- Mg2SnSiN4 (space group #82): HSE06+D3(BJ) calculated band gap 3.3 eV
- Fe3Co3IrIn (space group #47): PBEsol mean distance from Co to its 8 nearest neighbours 2.528 Å
- InGa2Al3N6 (space group #8), neutral N-site vacancy (site 2 of 6), 36-atom cell, from the pure elements: PBE formation energy 4.4 eV
- rhombohedral germanium telluride(11-20) slab, 8.5 Å film: PBE0@PBE calculated band gap 1.7 eV; vs experimental value: bulk GeTe (R3m): optical gap = 0.8 eV (crystalline, approximate absorption edge, probably Burstein-shifted above the true gap)
- TiPtSe2Te2 (space group #6), Br on the Te site (next to 1 Pt and 2 Ti), 1 in 8: LDA density of states within about 0.4 eV of the Fermi level 0.296 states/eV per atom
- zinc metasilicate(100) slab (space group #12), 5.0 Å film: PBE surface energy 1.1 J/m²
- CuGaAl (space group #216), neutral Ga-site vacancy, 24-atom cell: r²SCAN density of states within about 0.4 eV of the Fermi level 0.291 states/eV per atom
- rock-salt nickel hydride, neutral H-site vacancy, 32-atom cell: RPBE density of states within about 0.4 eV of the Fermi level 0.614 states/eV per atom
- In2AlAsSb2 (space group P3m1), neutral H interstitial, under +2% of biaxial strain in the (0001) plane (on the ordered crystal's own axes), 24-atom cell, from the pure elements: r²SCAN (remark: doubtful: it includes the strain energy of another functional's geometry) formation energy 1.4 eV
- Sc2AlN3 (space group #36), B on the Al site, 1 in 6: PET-OMat-S (machine-learned potential) substitution energy 1.8 eV
- Hf2ZrS6 (space group #12), 2D form, 1 layer: PET-OMat-S+D3(BJ) (machine-learned potential) cleavage energy 0.4 J/m²
- Ni5CuAl6 (space group #65): r2SCAN+rVV10 density of states within about 0.4 eV of the Fermi level 0.334 states/eV per atom
- 4H-SnS2 (space group P63mc), sheet, 2 layers: PBE0@PBE electron affinity 4.7 eV; vs experimental value: SnS2 (P-3m1): electron affinity = 4.16 eV (single crystal, 300 K, slight surface contamination, possible band bending, XPS and IPES)
- ScAlN2(001) slab (space group #141), 8.4 Å film: PBEsol surface energy 1.5 J/m²
- defect chalcopyrite cadmium indium telluride (space group #82), neutral Li interstitial defect, 35-atom cell, from the pure elements: RPBE (remark: doubtful: it includes the strain energy of another functional's geometry) formation energy -0.4 eV
- Ir2Pd (space group #139), In on the Ir site, 1 in 18: optB86b-vdW density of states within about 0.4 eV of the Fermi level 1.208 states/eV per atom